Simulation summary

derived from the RPA on formation and cohesion (on r2SCAN's orbitals) run on Al1 C2 Ti3 (space group No. 194) finished: heat of formation per weight by the RPA = 2.454 kJ/g